Simulation summary

* Ag₃(SO₄)F in P4̄3m, CB electrons: r²SCAN + spin-orbit coupling (S²σ/τ)_max at T = 300 K 2.7 ×10¹⁰ W/(m K² s), (S²σ/τ)_max at T = 600 K 7.7 ×10¹⁰ W/(m K² s), (S²σ/τ)_max at T = 900 K 14 ×10¹⁰ W/(m K² s)
* SrTa2O6 in P-31m, electrons: HSE06 + spin-orbit coupling (S²σ/τ)_max at T = 300 K 13 ×10¹⁰ W/(m K² s), (S²σ/τ)_max at T = 600 K 23 ×10¹⁰ W/(m K² s), (S²σ/τ)_max at T = 900 K 25 ×10¹⁰ W/(m K² s)